Calculated properties

* Y3WO7 [Cmcm]: r²SCAN+U mean Bader effective charge QB of Y 2.26 e, mean Bader effective charge QB of W 2.90 e, mean Bader effective charge QB of O -1.38 e
* Ba2 Hf1 O6 Zr1 [Fm-3m]: r2SCAN mean Ba Bader volume 22.4 Å3, mean Hf Bader volume 9.8 Å3, mean Zr Bader volume 9.9 Å3, mean O Bader volume 13.8 Å3
* Ni1 O24 P6 Zr4 [Pc]: r²SCAN+U calculated Eg 3.42 eV
* IrPd3Al4 [R3]: r2SCAN modulus of rigidity 68.7 GPa, Young modulus 183 GPa, negative ratio of transverse to axial strain 0.33, ρ 8.99 g/cm³, bulk modulus B 180 GPa, universal elastic anisotropy (AU) 0.02
* Au5 Ge2 La4 [P2/m]: r2SCAN PDOS(EF) of lanthanum 5d orbitals per eV per atom of La 0.81, PDOS(EF) of lanthanum 4f orbitals per eV per atom of La 0.10, PDOS(EF) of gold 5d orbitals per eV per atom of Au 0.070, PDOS(EF) of germanium 4s orbitals per eV per atom of Ge 0.027, PDOS(EF) of germanium 4p orbitals per eV per atom of Ge 0.46
* PuSI [Pmmn]: r²SCAN+rVV10 depth of the opposite-spin VBM below the overall VBM 1.72 eV, energy separation between the spin-up and spin-down conduction band minima 1.40 eV
* BaRhGa2 [Cmcm]: r2SCAN (remark: metallic, and in good metals electrons carry most of the heat) B/G 2.35, vl 3.73 km/s, transverse sound velocity 1.95 km/s, mean sound velocity vm 2.18 km/s, Debye temperature θD 227 K, minimum lattice thermal conductivity κ_min 0.52 W m-1 K-1
* Al1 La2 N3 [C2/c]: r²SCAN shifted to the HSE06 gap static index of refraction (electronic only) 2.60, electronic contribution to the dielectric constant 6.77, refractive index at 589 nm 2.78, zero-frequency electronic birefringence Δn(0) 0.098, Δn at 589 nm 0.139, direct absorption edge (α = 1 μm⁻¹) 2.80 eV
* Ba3SmIr2O9 [P63/mmc]: r2SCAN formation enthalpy -2.33 eV per atom
* In2Se [P63/mmc]: r²SCAN+rVV10 formation enthalpy -0.36 eV per atom
* Rb2Nd2PaSe6 [C2/m]: r²SCAN+rVV10 effective electron mass at 8° to the a* axis 1.3 m_0, electron m* (∥ b) 1.5 m_0, effective electron mass at 8° to the c direction 2.0 m_0
* Sc2CuSi3 [Fmmm]: r2SCAN occupation n_3d per Sc atom 2.0, occupied Sc 3d band centre relative to EF -2.21 eV, occupation n_3d per Cu atom 9.7, occupied Cu 3d band centre relative to EF -4.30 eV, occupation n_3p per Si atom 3.2, occupied Si 3p band centre relative to EF -4.05 eV